Calculated properties

Fm-3m NaBr(110) on F-43m CdSe(110), fit 3
functional: r²SCAN+rVV10
work of separation per unit area: 0.617 J/m²
shortest film–substrate distance: 2.78 Å
interface dipole barrier: -0.856 eV

Sr2Ge (100) on top of ZnO (10-10)
functional: r²SCAN+rVV10 with HSE06 band edges
valence band offset (Sr2Ge relative to ZnO): 2.58 eV
conduction band offset (Sr2Ge relative to ZnO): 0.840 eV

LiF (100) with a Th (100) overlayer
functional: r²SCAN+rVV10
shortest film–substrate distance: 3.18 Å
interface dipole barrier: 1.65 eV

TeO2 (101) with a Si2N2O (010) overlayer
functional: r²SCAN+rVV10
work of separation per unit area: 1.70 J/m²
shortest film–substrate distance: 1.59 Å
interface dipole barrier: 0.0693 eV

BaSnO3 (100) with a Hf (0001) overlayer, coincidence cell 3
functional: r²SCAN+rVV10
shortest film–substrate distance: 2.02 Å
interface dipole barrier: 3.13 eV

Fm-3m KCl(100) on F-43m LuNiSb(100)
functional: r²SCAN+rVV10 with HSE06 band edges
valence band offset (KCl relative to LuNiSb): -5.95 eV
conduction band offset (KCl relative to LuNiSb): 0.304 eV

Pt(001) on ThO2(110) (fluorite structure)
functional: r²SCAN+rVV10
remark: this method failed a lab check: a work of adhesion's change between two substrates
interface separation energy: 1.55 J/m²
adhesion work (no more than twice the surface energy of the metal): 1.55 J/m²
Young's contact angle: 112 °

CaCN2 (01-12) with a TaC (100) overlayer
functional: r²SCAN+rVV10
shortest film–substrate distance: 2.35 Å
interface dipole barrier: 0.926 eV

TaNb6W3 (31-1) [P21/m]
functional: r²SCAN
surface energy per unit area: 2.62 J/m²

AlN (10-10) on top of OsSb2 (010)
functional: r²SCAN+rVV10 with HSE06 band edges
valence band offset (AlN relative to OsSb2): -1.65 eV
conduction band offset (AlN relative to OsSb2): 3.11 eV

AlAs (110) on top of Ca2SnO4 (101)
functional: r²SCAN+rVV10 with HSE06 band edges
valence band offset (AlAs relative to Ca2SnO4): 2.55 eV
conduction band offset (AlAs relative to Ca2SnO4): 0.0532 eV

Fm-3m Au(110) on R-3 ZnPdF6(12-32), fit 2
functional: r²SCAN+rVV10 with HSE06 band edges
remark: this method failed a lab check: a barrier's change between two metals on one substrate
n-type SBH: 0.704 eV
p-type SBH: 3.20 eV

CaS (100) on top of Ge (100), coincidence cell 2
functional: r²SCAN+rVV10 with HSE06 band edges
valence band offset (CaS relative to Ge): -2.31 eV
conduction band offset (CaS relative to Ge): 0.411 eV

P21/c PrCuS2(001) on P21/m V2O5(001)
functional: r²SCAN+rVV10 with HSE06 band edges
remark: 4f levels left out
valence band offset (PrCuS2 relative to V2O5): 1.95 eV
conduction band offset (PrCuS2 relative to V2O5): 1.18 eV

MgAg (110) contact on PbF2 (110)
functional: r²SCAN+rVV10 with HSE06 band edges
remark: this method failed a lab check: a barrier's change between two metals on one substrate
n-type SBH: 1.32 eV
p-type SBH: 4.11 eV

ZrSe3 (001) with a CaF2 (110) overlayer
functional: r²SCAN+rVV10
work of separation per unit area: 0.323 J/m²
shortest film–substrate distance: 3.16 Å
interface dipole barrier: 0.0398 eV